| Crystal | Symmetry | Method | Size of the largest magnetic moment inside any silver atomic sphere [μB] | Size of the largest magnetic moment inside any chlorine atomic sphere [μB] |
|---|---|---|---|---|
| RbAgScCl6 | C2 | hybrid DFT (HSE06) | 0.43 | 0.14 |